Task: estimate the DFT-LDA result for LiCuAl2S4 (I-4).
Answer: V/N 18.1 Å³ per atom

Task: estimate the DFT (PBEsol) result for AgAlSe2 (P3m1) (+0.5% uniaxial strain along [1-100]).
Answer: strain-induced change in total energy 0.119 meV/atom and uniaxial normal stress (compression negative) 0.391 GPa

Task: estimate the TM result for CsRbSn2O3 (C2).
Answer: reciprocal of the direction-averaged inverse hole effective mass 0.316 m₀

Q: What does SevenNet-0 (machine-learned potential) give for CsRb2PF6 (R3)?
A: The bulk elastic modulus is 20 GPa.

Q: What does SCAN+rVV10 give for FrLaS2 (P63/mmc)?
A: The effective mass of electrons is 0.57 m₀.

Task: estimate the DFT (PBEsol) result for In2AlNAs2 (P3m1).
Answer: electronic density of states near the Fermi level (within about 0.2 eV) 0.109 states/eV per atom, Hill shear modulus 29.11 GPa, Young's modulus E in the Hill approximation 77.19 GPa, elastic modulus C11 113.9 GPa, elastic modulus C12 51.74 GPa and elastic modulus C13 46.57 GPa

Task: estimate the PBEsol+DMFT result for SrCo2Ge2 (I4/mmm).
Answer: max. long-lived d moment (PM state) 0.158 μB, maximum short-time (τ = 0) d-shell moment 1.401 μB and quasiparticle mass enhancement 1.293

Task: estimate the DFT (PBEsol) result for ordered MgTe0.5S0.5 (Pm).
Answer: maximum phonon frequency at Γ (simulation cell) 345.4 cm-1 and mixing energy relative to MgS and MgTe in the R3m structure 29.98 meV/atom

Task: estimate the HSE06+D3(BJ) result for Sb2SSeTe (P21/m).
Answer: calculated direct gap Eg,dir 0.389 eV

Q: What does HSE06 hybrid DFT give for CaMn2As2 (P-3m1) (+1% biaxial strain parallel to (0001)) (remark: not the ground state; doubtful)?
A: The calculated band gap is 0.25 eV.

Task: estimate the DFT-LDA result for Si2Se (Cmcm) (under 2 GPa) (remark: without LO-TO splitting).
Answer: highest phonon wavenumber at q = 0 (without LO–TO splitting) 533 cm-1

Task: estimate the DFT (PBEsol) result for GeC (R-3m).
Answer: V/N 12.2 Å³ per atom

Q: What does DFT-LDA give for BaN3Cl (P21/m) (remark: doubtful: it includes the strain energy of another functional's geometry)?
A: The E_f is -1.20 eV atom⁻¹.

Q: What does DFT (PBEsol) give for LiZnAs (P63mc)?
A: The elastic modulus C13 is 23.60 GPa, the elastic modulus C33 is 118.7 GPa, the elastic modulus C44 is 37.23 GPa, the ν_VRH is 0.251, the vL (polycrystal) is 4.754 km/s and the transverse sound velocity vt of the polycrystalline aggregate is 2.741 km/s.

Task: estimate the r2SCAN meta-GGA result for BaCaPBr (R3m).
Answer: V/N 32.2 Å³ per atom

Task: estimate the HSE06 hybrid DFT result for KAl2F7 (Cmmm).
Answer: calculated direct gap Eg,dir 8.843 eV

Task: estimate the SevenNet-0 (machine-learned potential) result for Li4ZnN2 (R-3m).
Answer: bulk elastic modulus 68 GPa

Task: estimate the DFT (PBEsol) result for MnCuAl2 (P4/mmm).
Answer: magnetization M 0.51 μ_B/atom

Task: estimate the r2SCAN meta-GGA result for GaAl3B2Sb6 (P3m1).
Answer: E_f 0.09 eV atom⁻¹

Q: What does PET-OMat-S (machine-learned potential) give for ReFeNi (P3m1) (remark: not the ground state)?
A: The V/N is 12.7 Å³ per atom.

Q: What does DFT (PBEsol) give for VOsPt2 (P4/mmm) (remark: without LO-TO splitting)?
A: The highest phonon wavenumber at q = 0 (without LO–TO splitting) is 206 cm-1.

Q: What does r2SCAN meta-GGA give for Rh5Cd (P4/mmm)?
A: The electronic density of states near the Fermi level (within about 0.4 eV) is 1.217 states/eV per atom and the maximum phonon frequency at Γ (simulation cell) is 226.8 cm-1.

Task: estimate the DFT (PBEsol) result for LaScP2 (P4/mmm).
Answer: electronic density of states near the Fermi level (within about 0.2 eV) 0.141 states/eV per atom, Hill shear modulus 50.43 GPa, Young's modulus E in the Hill approximation 125.6 GPa, elastic modulus C11 144.4 GPa, elastic modulus C12 74.12 GPa and elastic modulus C13 26.83 GPa

Task: estimate the HSE06 hybrid DFT result for In4AlGaAs4Sb2 (P1).
Answer: reciprocal of the direction-averaged inverse hole effective mass 0.094 m₀ and mixing energy relative to In2AlAs2Sb and In2GaAs2Sb in the Cm structure 0.104 meV/atom